At the a collision-limit estimate on ωB97M-V//PBE0-D3(BJ) level, the gas-phase reaction Ge(iPrCp)2 → Ge(iPrCp) + iPrCp (remark: not checked against measurements) shows a log10 of an upper bound on the high-pressure rate constant in s⁻¹ (200 °C) of -8.1, a log10 of an upper bound on the high-pressure rate constant in s⁻¹ (300 °C) of -2.9 and a log10 of an upper bound on the high-pressure rate constant in s⁻¹ (400 °C) of 0.7. At the a collision-limit estimate on PBE0-D3(BJ) level, the gas-phase reaction SbMe2(iBu) → SbMe2 + iBu (remark: not checked against measurements) shows a log10 of an upper bound on the high-pressure rate constant in s⁻¹ (200 °C) of -5.7, a log10 of an upper bound on the high-pressure rate constant in s⁻¹ (300 °C) of -1.2 and a log10 of an upper bound on the high-pressure rate constant in s⁻¹ (400 °C) of 1.9. According to a collision-limit estimate on PBE0-D3(BJ), the gas-phase reaction HfCl3(NEtMe) → HfCl2(NEtMe) + Cl (remark: not checked against measurements) has a log10 of an upper bound on the high-pressure rate constant in s⁻¹ (200 °C) of -39.3, a log10 of an upper bound on the high-pressure rate constant in s⁻¹ (300 °C) of -29.5 and a log10 of an upper bound on the high-pressure rate constant in s⁻¹ (400 °C) of -22.6. At the a collision-limit estimate on ωB97M-V//PBE0-D3(BJ) level, the gas-phase reaction [ZnCl(SMe)]2 → 2 ZnCl(SMe) (remark: not checked against measurements) shows a log10 of an upper bound on the high-pressure rate constant in s⁻¹ (200 °C) of 5.0, a log10 of an upper bound on the high-pressure rate constant in s⁻¹ (300 °C) of 7.5 and a log10 of an upper bound on the high-pressure rate constant in s⁻¹ (400 °C) of 9.3. At the a collision-limit estimate on ωB97M-V//PBE0-D3(BJ) level, the gas-phase reaction Mo(NEt2)4 → Mo(NEt2)3 + NEt2 (remark: not checked against measurements) shows a log10 of an upper bound on the high-pressure rate constant in s⁻¹ (200 °C) of -8.3, a log10 of an upper bound on the high-pressure rate constant in s⁻¹ (300 °C) of -3.1 and a log10 of an upper bound on the high-pressure rate constant in s⁻¹ (400 °C) of 0.6. According to a collision-limit estimate on PBE0-D3(BJ), the gas-phase reaction Ni(PF3)3 → Ni(PF3)2 + PF3 (remark: not checked against measurements) has a log10 of an upper bound on the high-pressure rate constant in s⁻¹ (200 °C) of 0.8, a log10 of an upper bound on the high-pressure rate constant in s⁻¹ (300 °C) of 3.8 and a log10 of an upper bound on the high-pressure rate constant in s⁻¹ (400 °C) of 5.8. At the a collision-limit estimate on PBE0-D3(BJ) level, the gas-phase reaction Co(MeCp)(CO)2 → Co(CO)2 + MeCp (remark: not checked against measurements) shows a log10 of an upper bound on the high-pressure rate constant in s⁻¹ (200 °C) of -15.7, a log10 of an upper bound on the high-pressure rate constant in s⁻¹ (300 °C) of -9.5 and a log10 of an upper bound on the high-pressure rate constant in s⁻¹ (400 °C) of -5.2. At the a collision-limit estimate on r2SCAN-D4//PBE0-D3(BJ) level, the gas-phase reaction Zn(tBu)Cl → ZnCl + tBu (remark: not checked against measurements) shows a log10 of an upper bound on the high-pressure rate constant in s⁻¹ (200 °C) of -6.2, a log10 of an upper bound on the high-pressure rate constant in s⁻¹ (300 °C) of -1.7 and a log10 of an upper bound on the high-pressure rate constant in s⁻¹ (400 °C) of 1.4.